DFT results

According to DFT (r2SCAN), BaCu3Zn (P2_1/m) has a colour CIELAB (L*) of 82, a colour CIELAB (a*) of 1, a colour CIELAB (b*) of 4 and a colour CIELAB (C*) of 4. At the DFT (r2SCAN) level, YNbB4 (Immm) shows a colour CIELAB (L*) of 77, a colour CIELAB (a*) of -2, a colour CIELAB (b*) of 6 and a colour CIELAB (C*) of 6. According to DFT (r2SCAN), Y2Pd2Ga3 (C2/m) has a colour CIELAB (L*) of 78, a colour CIELAB (a*) of 3, a colour CIELAB (b*) of 5 and a colour CIELAB (C*) of 5. According to DFT (r2SCAN), LaNiAs2 (I-4m2) has a colour CIELAB (L*) of 74, a colour CIELAB (a*) of -5, a colour CIELAB (b*) of 7 and a colour CIELAB (C*) of 8. According to DFT (r2SCAN), Zr12InSn3 (P4/mmm) has a colour CIELAB (L*) of 77, a colour CIELAB (a*) of 1, a colour CIELAB (b*) of -3 and a colour CIELAB (C*) of 3. According to DFT (r2SCAN), Ba2RhAgIn6 (P-3m1) has a colour CIELAB (L*) of 75, a colour CIELAB (a*) of 5, a colour CIELAB (b*) of -6 and a colour CIELAB (C*) of 8. At the DFT (r2SCAN) level, SrCu4Al8 (I4/mmm) shows a colour CIELAB (L*) of 85, a colour CIELAB (a*) of 0.00, a colour CIELAB (b*) of -4 and a colour CIELAB (C*) of 4. According to DFT (r2SCAN), Ti3IrAl2N (Fd-3m) has a colour CIELAB (L*) of 76, a colour CIELAB (a*) of 1, a colour CIELAB (b*) of 5 and a colour CIELAB (C*) of 5.